r2SCAN ΔSCF on r2SCAN+rVV10 geometries run on hydroxyl-terminated wurtzite ZnO(0001) with bridging OH at a surface density of 5.6 nm⁻², surface Zn atom (bonded to 3 O, and to O of the adsorbate; 1.4 Å below the adsorbate-free surface's top heavy atom) beside the adsorbed product of the step O-GaEt2* + H2O → O-GaEt(OH)* + C2H6 (earlier: GaEt3 binds at O-H and loses Et as C2H6), coverage 0.92 per nm² (remark: its lab check passed, but had no case like this; the slab has an unscreened polarization field; the product may have lower forms) finished: Zn 2p3/2 final-state shift vs. the substrate line = 0.16 eV